{"formula": "near-interface C dangling bond with three Si back-bonds at SiO2 on both polar faces of 4H-SiC, in model 3", "case": "1.0 Å into the 4H-SiC from interface 2, the C face, (000-1), of 4H-SiC against SiO2, Fermi level at the VBM of 4H-SiC, against H2 molecules", "xc": "DFT-HSE06", "remark": "one site in one model; not checked against measurements", "formation energy from the H-passivated site (charge +1) [eV]": 2.37, "formation energy from the H-passivated site (charge 0) [eV]": 2.24, "formation energy from the H-passivated site (charge -1) [eV]": 4.13}
{"formula": "a Si dangling bond (backed by two O and one Si) near the interface of SiO2 on Si(001) (model 2)", "case": "0.9 Å into the amorphous SiO2 from interface 1, Fermi level at the VBM of Si, against H2 molecules", "xc": "DFT-r2SCAN", "remark": "one site in one model; the defect moves or rebonds away from this site; not checked against measurements", "formation energy from the H-passivated site (charge +1) [eV]": -0.11}
{"formula": "Si dangling bond (backed by three O) near the interface of nitrided SiO2 on Si0.75Ge0.25(110) strained to Si", "case": "6.1 Å into the amorphous SiO2 from interface 1, Fermi level at the VBM of Si0.75Ge0.25, against H2 molecules", "xc": "DFT-HSE06", "remark": "one site in one model; not checked against measurements", "formation energy from the H-passivated site (charge +1) [eV]": 1.85, "formation energy from the H-passivated site (charge 0) [eV]": 1.94, "formation energy from the H-passivated site (charge -1) [eV]": 3.78}